Simulation summary

Y2Mn2O7 in Fd-3m, neutral O vacancy, O-rich by HSE06 → formation enthalpy 1.93 eV
MgAl2HfN4 in R-3m, neutral N vacancy, N-rich by r²SCAN → formation enthalpy 4.31 eV
Ca4SnSe5 in No. 87, neutral Vac_Se center, μ_Se at the Se-rich limit by r2SCAN+rVV10 → formation enthalpy 3.95 eV
AgCu2VTe4 in No. 111, neutral Va_Cu center, μ_Cu at the Cu-rich limit by r²SCAN → formation enthalpy 0.81 eV
Ba2CuNbO6 in No. 225, neutral Vac_O center, μ_O at the O-rich limit by r²SCAN → formation enthalpy 1.44 eV
K2Cd3Te4 in Pnma, neutral Cd vacancy, Cd-rich by r2SCAN+rVV10 → formation enthalpy 2.08 eV
Mn4AlN5 in No. 166, neutral Vac_N center, μ_N at the N-rich limit by r²SCAN → formation enthalpy 0.67 eV
FeIr8 in No. 139, neutral Vac_Fe center, μ_Fe at the Fe-rich limit by r²SCAN → formation enthalpy 2.50 eV
Al2WO6 in No. 136, neutral Vac_O center, μ_O at the O-rich limit by r2SCAN+U → formation enthalpy 4.94 eV
ordered Hf0.8Ti0.2N in No. 166, neutral Vac_N center, μ_N at the N-rich limit by r²SCAN → formation enthalpy 3.22 eV
MgMnW3N5 in No. 160, neutral Vac_N center, μ_N at the N-rich limit by r²SCAN → formation enthalpy 0.41 eV
ZnHfN2 in No. 156, neutral Vac_N center, μ_N at the N-rich limit by r²SCAN → formation enthalpy 3.48 eV
Zr3Pd3CdAs2 in Imm2, neutral Pd vacancy, Pd-rich by r2SCAN+rVV10 → formation enthalpy 1.46 eV
Ba4La2Cu4Ta2O17 in No. 123, neutral Vac_O center, μ_O at the O-rich limit by r²SCAN → formation enthalpy 0.15 eV
Ag2Ta4O11 in No. 167, neutral Vac_O center, μ_O at the O-rich limit by HSE06 → formation enthalpy 4.48 eV
fergusonite yttrium niobate, neutral Vac_O center, μ_O at the O-rich limit by LDA → formation enthalpy 6.22 eV